{"compound": "zinc-blende GaP", "space_group": "F-43m", "system": "Ga on P's site, charge +1, spin 3/2, about Td symmetry, nucleus: Ga with 3 P at 2.34 Å and 1 Ga at 2.54 Å, 2.54 Å from the atom with the most spin, mean of 4 alike", "method": "HSE06", "remark": "the ground state is unsure; the isotropic part lacks core polarization", "gallium-69 hyperfine parameter along the principal axis of weakest coupling [MHz]": 41.2, "⁶⁹Ga A-tensor eigenvalue of intermediate magnitude [MHz]": 41.2, "largest-magnitude principal value of the ⁶⁹Ga hyperfine tensor [MHz]": 112}
{"compound": "interfacial As-vacancy–2F complex at the Al2O3/GaAs(001) interface with As termination", "system": "0.7 Å into the GaAs from interface 1, the upper As-terminated (001) face of GaAs against Al2O3", "method": "HISS", "remark": "one site in one model; includes a wider rearrangement of the stack; the defect moves or rebonds away from this site; the same calculation in HSE06 missed its lab check", "E_t − E_v (+1/-1), GaAs [eV]": 1.13}